At the LAK level, ordered Sn1.5Si3.5C in Cm, #8 (remark: doubtful: it includes the strain energy of another functional's geometry) shows a formation energy of 0.52 eV atom⁻¹.
In experiments on Nb2C (phase not stated), the formation enthalpy is -45.4 kcal/mol (298 K). At the MACE-MPA-0 (machine-learned potential) level, Nb2C in P-3m1, #164 shows a formation energy of -0.53 eV atom⁻¹.
According to PET-MAD-S 1.6+D3(BJ) (machine-learned potential), CaMgF4 in Pmmn, #59 has a formation energy of -3.98 eV atom⁻¹.
At the PBE level, InGa3Sb4 in R3m shows a formation energy of -0.13 eV atom⁻¹.
At the PBE level, ordered Sc0.5In0.5N in R-3m, #166 (remark: doubtful: it includes the strain energy of another functional's geometry) shows a formation energy of -0.96 eV atom⁻¹.
According to r2SCAN, ScGaInN3 in Pm, #6 (remark: doubtful: it includes the strain energy of another functional's geometry) has a formation energy of -0.69 eV atom⁻¹.
When ZnSiP2 (I-42d) is measured, the formation enthalpy is -123.9 kJ/mol. According to PBE, ZnSiP2 in P3m1, #156 (remark: doubtful: it includes the strain energy of another functional's geometry) has a formation energy of -0.18 eV atom⁻¹.
At the PET-MAD-S 1.6+D3(BJ) (machine-learned potential) level, KAgAlF5 in Pmmm, #47 shows a formation energy of -3.02 eV atom⁻¹.